| crystal | symmetry | functional | result | observed |
|---|---|---|---|---|
| CaAg2ZrF8 | I-4 | r2SCAN | ordinary index of refraction no (E ⊥ c) 1.637; index of refraction for c-polarized light 1.614 | - |
| Al₂Cu₂STe₃ | C2 | r2SCAN and r2SCAN+rVV10 | index of refraction for b-polarized light 2.837; RI for light linearly polarised in the direction θ = 72° (from z), φ = 0° (from x) 2.842; RI for light linearly polarised in the direction θ = 18° (from z), φ = 180° (from x) 2.851 | - |
| O₂Si | Cmc2₁ | r2SCAN | refractive index for light polarized along the a axis 1.399; index of refraction for b-polarized light 1.402; index of refraction for c-polarized light 1.414 | O2Si (quartz, P3121): refractive index = 1.46 (single crystal, at 4300 nm, in the basal plane), refractive index = 1.553 (at 589 nm, along c, synthetic) |
| AlGaSe₄Zn | I4̄ | r2SCAN | ordinary index of refraction no (E ⊥ c) 2.469; index of refraction for c-polarized light 2.499 | - |
| AgB₄FO₆ | C2 | r2SCAN | RI for light linearly polarised in the direction θ = 4° (from z), φ = 180° (from x) 1.475; RI for light linearly polarised in the direction θ = 86° (from z), φ = 0° (from x) 1.635; index of refraction for b-polarized light 1.636 | - |
| F₆GaHfIn | C2 | r2SCAN | RI for light linearly polarised in the direction θ = 19° (from z), φ = 0° (from x) 1.620; index of refraction for b-polarized light 1.659; RI for light linearly polarised in the direction θ = 71° (from z), φ = 180° (from x) 1.693 | - |
| MoS₆Se₂W₃ | P3m1 | r2SCAN and r2SCAN+rVV10 | ordinary index of refraction no (E ⊥ c) 3.750; index of refraction for c-polarized light 2.408 | - |
| Cs₄Se₉Sn₃Sr | R3 | r2SCAN | ordinary index of refraction no (E ⊥ c) 2.216; index of refraction for c-polarized light 2.216 | - |